Calculated properties

Q: What does r2SCAN give for a neutral Zn-site vacancy (V(Zn)) in ZnCa2AsP (Cmc2_1) (Zn-rich conditions)?
A: The energy of formation with atoms fixed at their unrelaxed positions is 2.69 eV and the change in total magnetic moment is 0.0 Bohr magnetons.